DFT results

Formula & Symmetry & System & Theory & Remark & Result \\
\hline
hexagonal GaNNb₂ & No. 194 & spin-orbit: if heavy & anisotropic Eliashberg theory in r²SCAN & - & anisotropic Eliashberg Tc (r2SCAN, with any spin-orbit correction) 0.5 K \\
hexagonal Ba₂C₆F₅Sr & No. 187 & - & r²SCAN, from the optical spectrum & - & Drude plasma frequency 3.34 eV \\
Ba2ZrWO6 & Fm-3m & - & r²SCAN & - & formation energy -3.08 eV/atom \\
cubic Au₆LiSc(110) surface & No. 225 & - & r²SCAN & - & γ_surf 1.01 J/m² \\
rhombohedral Fe₁₆MnSi₈Ti₇ & No. 160 & - & r²SCAN & - & bulk modulus B 249 GPa \\
rhombohedral O₆Pd₃Te & No. 148 & - & HSE06 & - & calculated minimum direct energy gap 0.79 eV \\
orthorhombic Ga₂LaO₆Y & No. 26 & - & HSE06 & - & calculated minimum direct energy gap 5.63 eV; D_calc 6.74 g cm⁻³; decomposition energy ΔEd (compound minus competing phases) 54 meV atom⁻¹ \\
monoclinic Cu₂HgSeSiTe₃ & No. 8 & - & r²SCAN+rVV10 & - & D_calc 6.49 g cm⁻³; decomposition energy ΔEd (compound minus competing phases) 23 meV atom⁻¹; cohesive energy 3.18 eV/atom \\
skutterudite As₃Ir & - & - & r²SCAN & - & calculated E_gap 0.39 eV \\
HfZr5N5 & C2/m & - & linear response in r²SCAN & - & λe-ph 0.61 \\
rhombohedral As₂Ba₃O₈(011̄5) surface & No. 166 & - & r²SCAN & - & γ_surf 0.65 J/m² \\
orthorhombic Cl₆In₃K(013) surface & No. 26 & - & r²SCAN+rVV10 & perhaps lowered by a distortion & γ_surf 0.11 J/m² \\